Simulation summary

[r²SCAN] Ga₂GeS in I4̄2d, (001) surface plane, terminated by a half layer of Ga, with GeS beneath: surface energy = 0.88 J/m²
[r²SCAN] EuBi₂S₄ in Pnma, (001) surface plane, S-terminated, with S and Eu beneath: surface energy = 0.46 J/m²
[r²SCAN] CaNiAs in P6̄m2, (0001) surface plane, terminated by a half layer of Ca, with NiAs beneath: surface energy = 1.26 J/m²
[r²SCAN+rVV10] Ge₅Te₄S in Imm2, (010) surface plane, GeTe-terminated, with Te beneath: surface energy = 0.33 J/m²